DFT results

According to HSE06, the $\mathrm{Sn_{Ge}}$-$\mathrm{Li_{i}}$ associate in alpha-Ge (at the measured lattice, charge +1, C2v symmetry) has a mean distance from Li to 4 Ge neighbours (for the defect's Li, 64-site cell, one k-point) of 2.546 Å.